According to HISS, B_Si with additional H near the SiO2/Si(001) interface of model 2 (8.0 Å into the Si from interface 1) (remark: one site in one model; one charge is only metastable; the passivant doesn't stay bonded at the defect; its depth differs with its charge; the same calculation in HSE06 missed its lab check) has a 0/-2 trap level above the silicon valence band edge of 1.70 eV and a -1/-2 trap level above the silicon valence band edge of 1.72 eV. At the HISS level, H interstitial close to the Si(001)/HfO2 interface (7.9 Å into the Si from interface 2, the lower (001) face of Si against HfO2, bonded to 2 Si at charge +1, bonded to 1 Si at charge -1) (remark: one site in one model; a metastable level in HSE06; the same calculation in HSE06 missed its lab check) shows a +1/0 trap level above the silicon valence band edge of 1.14 eV.